First-principles data

Q: What does DFT-PBEsol give for O on S's site next to Ti on Mo's site in 2H-MoS2 (space group P63/mmc) (2H polytype, at the measured lattice, charge 0, Cs symmetry)?
A: The bond length O-Ti (at the defect) is 1.993 Å.